Formula & Symmetry & System & Functional & Result \\
\hline
Al4FeZr & P4/mmm & - & r²SCAN & compression modulus 116 GPa \\
WRuCu2O6 & P-1 & - & r²SCAN & total magnetic moment per atom 0.00 Bohr magnetons per atom \\
Cd17Br32 & R-3m & - & r²SCAN+rVV10 & volume per atom 28.8 A^3/atom \\
CuSi2 & I-4m2 & - & r²SCAN & volume per atom 16.9 A^3/atom \\
InGe3N5 & Cc & - & r²SCAN & density ρ 5.58 g/cc; energy relative to the most stable decomposition products 193 meV atom⁻¹; cohesive energy of the solid 4.18 eV per atom \\
CrVB2 & Amm2 & - & r²SCAN & total magnetic moment per atom 0.00 Bohr magnetons per atom \\
InC & Pc & - & r²SCAN+rVV10 & total magnetic moment per atom 0.00 Bohr magnetons per atom \\
Ag2O3 & Fdd2 & - & HSE06 & theoretical minimum vertical gap between the valence and conduction bands 1.96 eV; theoretical band-gap energy (incl. SOC) 1.71 eV \\
TiSr2SiO6 & P2_12_12_1 & - & r²SCAN & formation enthalpy -3.30 eV per atom \\
Ga4FeLaGe2 & P4/mmm & - & r²SCAN & total magnetic moment per atom 0.00 Bohr magnetons per atom \\
ScNaTe2 & P-3m1 & - & r²SCAN+rVV10 & total magnetic moment per atom 0.00 Bohr magnetons per atom \\
Fe4VTa & F-43m & j: 0.95, double counting: fixed, bands: r2scan, kelvin: 600 & r²SCAN+DMFT at 600 K with J = 0.95 eV and a fixed double counting, paramagnetic & Eg (DMFT, paramagnetic) 0.0 eV; largest dynamically screened local magnetic moment along a single axis in the paramagnetic phase (DMFT) 1.19 μB; max. local √⟨m_z²⟩ (DMFT) 2.43 μB \\
Cu3BiFr2F11 & Cm & - & r²SCAN+U & density ρ 5.87 g/cc; energy relative to the most stable decomposition products 26 meV atom⁻¹ \\
Mn2GeTaSe6 & Pnma & - & r²SCAN+rVV10 & largest atomic magnetic moment 4.30 μB; μ0M 0.00 T; magnitude of the spin polarization at the Fermi level 0.00 %; energy of the lowest non-ferromagnetic order relative to the ferromagnetic state -49 meV per magnetic atom \\
HfLi2TeO6 & R3 & - & the RPA on the volume (on r²SCAN's orbitals) & V_RPA 11.34 A^3/atom \\
GaZn3N3 & R3m & - & HSE06 & theoretical bandgap energy 0.95 eV \\